DFT results

initially bare rutile GeO2(110), after replacing 8.4 O per nm² by S, in-plane supercell area: 1.07 nm2 by r2SCAN+rVV10 (remark: a rebuilt layer, which a real surface needn't reach; from a provisional projection; sensitive to the slab's thickness) → mean ICOHP of the intact Ge–O back bonds before modification, for surface Ge bonded to 1 S of the added atoms -5.81 eV, ICOHP_avg,after of retained Ge–O back bonds for surface Ge coordinated by 1 added S -5.92 eV